Simulation summary

reaction Ru(EtCp)(dmpd)(g) + 28 O3(g) → Ru(s) + 14 CO2(g) + 10 H2(g) + 28 O2(g), dmpd: 2,4-dimethylpentadienyl
functional: RPBE//rev-vdW-DF2
remark: this method missed its lab check, putting depositions too far uphill
electronic reaction energy: -95.42 eV
reaction free energy with each gas at 1 bar (200 °C): -111.61 eV
reaction free energy with each gas at 1 bar (300 °C): -114.71 eV
reaction free energy with each gas at 1 bar (400 °C): -117.78 eV

the reaction MoCl4(g) + 2 CH3CH2OH(g) → Mo(s) + 2 CH3CHO(g) + 4 HCl(g)
functional: RPBE//rev-vdW-DF2
remark: this method missed its lab check, putting depositions too far uphill
electronic reaction energy: 2.24 eV
reaction free energy with each gas at 1 bar (200 °C): -0.15 eV
reaction free energy with each gas at 1 bar (300 °C): -0.54 eV
reaction free energy with each gas at 1 bar (400 °C): -0.94 eV

reaction of RhH(PF3)4(g) with 2 H2O2(g) to give Rh(s), 4 POF3(g) and 5/2 H2(g)
functional: optB88-vdW//rev-vdW-DF2
remark: this method missed its lab check, putting depositions too far uphill
electronic reaction energy: -6.46 eV
reaction free energy with each gas at 1 bar (200 °C): -8.81 eV
reaction free energy with each gas at 1 bar (300 °C): -9.21 eV
reaction free energy with each gas at 1 bar (400 °C): -9.59 eV

reaction Ir(C2H4)2(acac)(g) + 3/2 HCHO(g) → Ir(s) + 7/2 C2H4(g) + 7/2 CO(g) + 2 H2(g), acac: acetylacetonate
functional: optB88-vdW//rev-vdW-DF2
remark: this method missed its lab check, putting depositions too far uphill
electronic reaction energy: 3.68 eV
reaction free energy with each gas at 1 bar (200 °C): -1.66 eV
reaction free energy with each gas at 1 bar (300 °C): -2.62 eV
reaction free energy with each gas at 1 bar (400 °C): -3.57 eV

MoI4(g) + 9 SiH2Cl2(g) → MoSi2(s) + SiI4(g) + 6 SiHCl3(g) + 6 H2(g)
functional: optB88-vdW//rev-vdW-DF2
remark: this method missed its lab check, putting depositions too far uphill
electronic reaction energy: -3.01 eV
reaction free energy with each gas at 1 bar (200 °C): -4.06 eV
reaction free energy with each gas at 1 bar (300 °C): -4.23 eV
reaction free energy with each gas at 1 bar (400 °C): -4.42 eV